crystal; symmetry; functional; atomic volume [Å3/atom]
VCr4Mo2; R-3m; MACE-MPA-0 (machine-learned potential); 13.3